First-principles data

1. Rb2LiCmCl6 in No. 225: r2SCAN+rVV10 atomic volume 27.8 Å^3/atom
2. CsNiAsO4 in No. 148: r2SCAN+U minimum As–O interatomic distance 1.67 Å, minimum Ni–O interatomic distance 2.08 Å, minimum Cs–O interatomic distance 2.96 Å
3. Ni6Zn2B in Fm-3m: r2SCAN modulus of rigidity 64.1 GPa, modulus of elasticity in tension 174 GPa, ν 0.35, calculated density 8.55 g cm⁻³, B 197 GPa, universal anisotropic index 0.32
4. Ca3Au4Zn2 in No. 12: r2SCAN compression modulus 65 GPa
5. SrPd2Si in Cmcm: r2SCAN Sr 4d projected DOS at the Fermi level (states/eV per Sr atom) 0.29, Pd 4d projected DOS at the Fermi level (states/eV per Pd atom) 0.22, Si 3p projected DOS at the Fermi level (states/eV per Si atom) 0.50
6. Sc2Fe3Ir in P63/mmc: r2SCAN m(Sc) -0.53 μB, m(Fe) 2.70 μB, m(Ir) 0.47 μB
7. Cs2PbSn2S4 in No. 12: r2SCAN+rVV10 n-type DOS effective mass 0.76 m0, effective conduction band density of states (300 K) 1.7e+19 cm^-3, splitting between the lowest and second-lowest conduction bands 0.40 eV, hole effective mass 0.73 m0, density of states effective mass of holes 4.0 m0, effective valence band density of states (300 K) 2e+20 cm^-3
8. La2Rh4Sn3Sb in P-4m2: r2SCAN unscreened Drude plasma energy 3.62 eV, lowest principal unscreened plasma frequency 2.41 eV, position of the lowest plasmon resonance 14.13 eV, −ε′/ε″ (633 nm) 0.03, solar absorptivity of the opaque material 45 %, VLT (10 nm film) 33 %